Calculated properties

YbHCl [P4/nmm, tetragonal] (U: 5, valence: 2) was studied in r2SCAN+U, with Yb²⁺ and U = 5 eV, where its r2SCAN+U band gap including 4f electrons equals 2.33 eV.